hexagonal ScAuIn in P6₃/mmc
functional: PET-OMat-S (machine-learned potential)
elastic constant C44: 18.38 GPa
Poisson's ratio (Hill average): 0.356
longitudinal speed of sound in a polycrystal: 3.528 km/s
transverse speed of sound in a polycrystal: 1.668 km/s
elastic Debye temperature: 203.6 K

trigonal Ag₅Cu in P-3m1
functional: SevenNet-0 (machine-learned potential)
elastic constant C44: 15.26 GPa
Poisson's ratio (Hill average): 0.411
longitudinal speed of sound in a polycrystal: 3.481 km/s
transverse speed of sound in a polycrystal: 1.354 km/s
elastic Debye temperature: 177.1 K

trigonal LiRhS₂ in P-3m1
functional: rev-vdW-DF2
elastic constant C44: 34.35 GPa
Poisson's ratio (Hill average): 0.268
longitudinal speed of sound in a polycrystal: 5.298 km/s
transverse speed of sound in a polycrystal: 2.981 km/s
elastic Debye temperature: 395.4 K

rhombohedral W₆Ag in R-3
functional: EAM (force field)
elastic constant C44: 116.7 GPa
Poisson's ratio (Hill average): 0.279
longitudinal speed of sound in a polycrystal: 4.863 km/s
transverse speed of sound in a polycrystal: 2.694 km/s
elastic Debye temperature: 352.1 K

tetragonal NaTaN₂ in I-42d
functional: GGA-PBEsol
elastic constant C44: 44.65 GPa
Poisson's ratio (Hill average): 0.280
longitudinal speed of sound in a polycrystal: 4.336 km/s
transverse speed of sound in a polycrystal: 2.396 km/s
elastic Debye temperature: 318.2 K

trigonal TiVMo₂N₄ in P3m1
functional: MACE-MPA-0 (machine-learned potential)
elastic constant C44: 155.6 GPa
Poisson's ratio (Hill average): 0.295
longitudinal speed of sound in a polycrystal: 9.007 km/s
transverse speed of sound in a polycrystal: 4.855 km/s
elastic Debye temperature: 757.0 K

rhombohedral Mg₂Sc₂Ag₃ in R-3m
functional: PET-OMat-S (machine-learned potential)
elastic constant C44: 16.80 GPa
Poisson's ratio (Hill average): 0.345
longitudinal speed of sound in a polycrystal: 4.019 km/s
transverse speed of sound in a polycrystal: 1.954 km/s
elastic Debye temperature: 236.6 K

tetragonal Hf₄NbC₅ in I4/m
functional: PET-OMat-S (machine-learned potential)
elastic constant C44: 160.1 GPa
Poisson's ratio (Hill average): 0.205
longitudinal speed of sound in a polycrystal: 6.394 km/s
transverse speed of sound in a polycrystal: 3.893 km/s
elastic Debye temperature: 555.0 K

3R-CuScO₂
functional: r²SCAN
elastic constant C44: 20.87 GPa
Poisson's ratio (Hill average): 0.352
longitudinal speed of sound in a polycrystal: 6.857 km/s
transverse speed of sound in a polycrystal: 3.280 km/s
elastic Debye temperature: 470.5 K

tetragonal NaGaSe₂ in I-42d
functional: MACE-MPA-0 (machine-learned potential)
elastic constant C44: 16.75 GPa
highest zone-centre vibration of the computed cell: 231.0 cm⁻¹
Poisson's ratio (Hill average): 0.366
longitudinal speed of sound in a polycrystal: 3.193 km/s
transverse speed of sound in a polycrystal: 1.470 km/s
elastic Debye temperature: 163.9 K

tetragonal ordered MgSn₀.₅Si₀.₅N₂ in I-42m
functional: PET-OMAD-S+D3(BJ) (machine-learned potential)
elastic constant C44: 107.5 GPa
Poisson's ratio (Hill average): 0.285

tetragonal TiNb₄Mo₅ in P4/mmm
functional: PET-OMAD-S (machine-learned potential)
elastic constant C44: 29.25 GPa
Poisson's ratio (Hill average): 0.391
longitudinal speed of sound in a polycrystal: 5.207 km/s
transverse speed of sound in a polycrystal: 2.201 km/s
elastic Debye temperature: 293.4 K

rhombohedral MgNi₂In₄ in R-3m
functional: MACE-MPA-0 (machine-learned potential)
elastic constant C44: 24.76 GPa
Poisson's ratio (Hill average): 0.297
longitudinal speed of sound in a polycrystal: 3.627 km/s
transverse speed of sound in a polycrystal: 1.949 km/s
elastic Debye temperature: 233.3 K

tetragonal Cs₂PdH₂ in I4/mmm
functional: HSE
elastic constant C44: 1.01 GPa
Poisson's ratio (Hill average): 0.347

orthorhombic ordered Hf₀.₅Ti₁.₅Ge in Fmm2
functional: PET-OMAD-S (machine-learned potential)
elastic constant C44: 72.04 GPa
Poisson's ratio (Hill average): 0.302
longitudinal speed of sound in a polycrystal: 5.056 km/s
transverse speed of sound in a polycrystal: 2.692 km/s
elastic Debye temperature: 351.4 K

hexagonal Zr₃RhGa₅ in P-62m
functional: PET-OMat-S (machine-learned potential)
elastic constant C44: 90.16 GPa
Poisson's ratio (Hill average): 0.289
longitudinal speed of sound in a polycrystal: 5.063 km/s
transverse speed of sound in a polycrystal: 2.760 km/s
elastic Debye temperature: 352.4 K

chalcopyrite MgSnAs₂
functional: PET-OMAD-S (machine-learned potential)
elastic constant C44: 28.58 GPa
Poisson's ratio (Hill average): 0.316
longitudinal speed of sound in a polycrystal: 4.154 km/s
transverse speed of sound in a polycrystal: 2.153 km/s
elastic Debye temperature: 237.5 K

NiIn3 in P42/mnm
functional: SevenNet-0 (machine-learned potential)
elastic constant C44: 9.89 GPa
Poisson's ratio (Hill average): 0.430
longitudinal speed of sound in a polycrystal: 3.279 km/s
transverse speed of sound in a polycrystal: 1.147 km/s
elastic Debye temperature: 139.1 K

tetragonal ordered Cd₀.₂Hg₀.₈Se₀.₈Te₀.₂ in I-4m2
functional: GGA-PBEsol
elastic constant C44: 20.21 GPa
Poisson's ratio (Hill average): 0.372
longitudinal speed of sound in a polycrystal: 3.005 km/s
transverse speed of sound in a polycrystal: 1.358 km/s
elastic Debye temperature: 146.9 K

Mn5FeCo4 in P4/mmm
functional: PET-OMat-S (machine-learned potential)
elastic constant C44: 119.0 GPa
Poisson's ratio (Hill average): 0.259
longitudinal speed of sound in a polycrystal: 6.000 km/s
transverse speed of sound in a polycrystal: 3.421 km/s
elastic Debye temperature: 502.4 K

Ti3CN2 in P4/nmm
functional: MACE-MPA-0 (machine-learned potential)
elastic constant C44: 160.4 GPa
Poisson's ratio (Hill average): 0.215
longitudinal speed of sound in a polycrystal: 9.928 km/s
transverse speed of sound in a polycrystal: 5.983 km/s
elastic Debye temperature: 920.5 K

β-NaS in P63/mmc
functional: LDA
elastic constant C44: 16.35 GPa
Poisson's ratio (Hill average): 0.275
longitudinal speed of sound in a polycrystal: 4.969 km/s
transverse speed of sound in a polycrystal: 2.768 km/s
elastic Debye temperature: 335.1 K

tetragonal V₂MoO₆ in P4₂/mnm
functional: PET-OMat-S (machine-learned potential)
remark: doubtful: it relaxed to a cell whose proportions differ from the given one's by over 8%
elastic constant C44: 83.62 GPa
Poisson's ratio (Hill average): 0.304

scheelite-type ZrGeO₄
functional: GGA-PBEsol
elastic constant C44: 74.24 GPa
Poisson's ratio (Hill average): 0.321
longitudinal speed of sound in a polycrystal: 7.538 km/s
transverse speed of sound in a polycrystal: 3.874 km/s
elastic Debye temperature: 591.8 K

tetragonal Mn₄CuAl₅ in P4/mmm
functional: MACE-MPA-0 (machine-learned potential)
elastic constant C44: 103.5 GPa
Poisson's ratio (Hill average): 0.295
longitudinal speed of sound in a polycrystal: 6.465 km/s
transverse speed of sound in a polycrystal: 3.488 km/s
elastic Debye temperature: 489.7 K

tetragonal KInTe₂ in I4/mcm
functional: PET-OMat-S (machine-learned potential)
elastic constant C44: 4.74 GPa
Poisson's ratio (Hill average): 0.291
longitudinal speed of sound in a polycrystal: 2.338 km/s
transverse speed of sound in a polycrystal: 1.270 km/s
elastic Debye temperature: 127.2 K

La2Ir6Zn in P-3m1
functional: PET-OMAD-S (machine-learned potential)
elastic constant C44: 8.32 GPa
highest zone-centre vibration of the computed cell: 199.2 cm⁻¹
Poisson's ratio (Hill average): 0.438
longitudinal speed of sound in a polycrystal: 3.335 km/s
transverse speed of sound in a polycrystal: 1.107 km/s
elastic Debye temperature: 142.6 K

tetragonal Nb₄Ir₅ in I4/mmm
functional: MACE-MPA-0 (machine-learned potential)
elastic constant C44: 136.2 GPa
highest zone-centre vibration of the computed cell: 215.7 cm⁻¹
Poisson's ratio (Hill average): 0.324
longitudinal speed of sound in a polycrystal: 5.218 km/s
transverse speed of sound in a polycrystal: 2.661 km/s
elastic Debye temperature: 351.8 K

tetragonal CoNi₃Cu₂ in P4mm
functional: PET-OMat-S (machine-learned potential)
elastic constant C44: 111.8 GPa
Poisson's ratio (Hill average): 0.312
longitudinal speed of sound in a polycrystal: 5.596 km/s
transverse speed of sound in a polycrystal: 2.927 km/s
elastic Debye temperature: 437.0 K

tetragonal FeCoPt₂ in I4/mmm
functional: SevenNet-l3i5 (machine-learned potential)
elastic constant C44: 119.9 GPa
Poisson's ratio (Hill average): 0.335
longitudinal speed of sound in a polycrystal: 4.695 km/s
transverse speed of sound in a polycrystal: 2.339 km/s
elastic Debye temperature: 326.3 K

MnFe2CoNi2 in P4/mmm
functional: MEAM (force field)
elastic constant C44: 77.00 GPa
Poisson's ratio (Hill average): 0.345
longitudinal speed of sound in a polycrystal: 5.693 km/s
transverse speed of sound in a polycrystal: 2.772 km/s
elastic Debye temperature: 410.5 K

hexagonal ordered TaW₀.₅Mo₀.₅P₂ in P-6m2
functional: SevenNet-0 (machine-learned potential)
elastic constant C44: 93.81 GPa
Poisson's ratio (Hill average): 0.364
longitudinal speed of sound in a polycrystal: 5.215 km/s
transverse speed of sound in a polycrystal: 2.409 km/s
elastic Debye temperature: 326.5 K